DFT results

Within r²SCAN+D3(BJ), C16H12N8S2 (space group P-1) (remark: doubtful) is found to have a conduction-band effective mass of 5.49 m0.

InB2Al4N7 (space group R3m) was studied in r²SCAN-L, where its conduction-band effective mass equals 0.62 m0.

SnPt2S3Se3 (space group P3m1) (-2.4% biaxial strain in the (0001) plane, other dimensions held) was studied in HSE06+D3, where its conduction-band effective mass equals 0.49 m0.

Within mBEEF, C4H16Cl6N2Pt (space group Immm) (-1.6% uniaxial strain along [100]) (remark: doubtful) is found to have a conduction-band effective mass of 1.63 m0.